Computed values

At the r²SCAN level, Ag1 Cu1 Fr1 Rb1 Te2 in C2/m shows a calculated band gap of 0.73 eV.
According to SCAN0, In3GaAl2As6 in P3m1 has a calculated band gap of 1.64 eV.